According to PBE+U, PtCrO₃ [R3̄] has a formation energy of -1.32 eV/atom.

According to WC, YAlO₃ [Imma] has a hole mass (harmonic mean over directions) of 0.972 m_e.

According to PBE0, BiIr2NbS8 [Pmn21] (-1% biaxial strain in the (001) plane) has a theoretical band gap of 1.61 eV.

According to r2SCAN, CuSO4 [F-43m] has a density of states within about 0.2 eV of the Fermi level of 0.869 states/eV per atom, a spin polarisation near the Fermi level of -99.99 % and a largest spin moment on one atom of 0.655 μB. As measured, CuSO4 (CuSO4 type, Pnma) has an ordered moment of 0.8 μB (for Cu, neutron diffraction).